Simulation summary

Q: What does r2SCAN give for ZrB₂ (zirconium diboride) (P6/mmm) (AlB2-type structure, in tension along [0001], other stresses relaxed)?
A: The shortest Zr-B distance (among the unstrained crystal's neighbours, at the highest stress) is 2.91 Å, the longest Zr-B distance (among the unstrained crystal's neighbours, at the highest stress) is 2.91 Å, the shortest B-B distance (among the unstrained crystal's neighbours, at the highest stress) is 1.77 Å and the longest B-B distance (among the unstrained crystal's neighbours, at the highest stress) is 1.77 Å.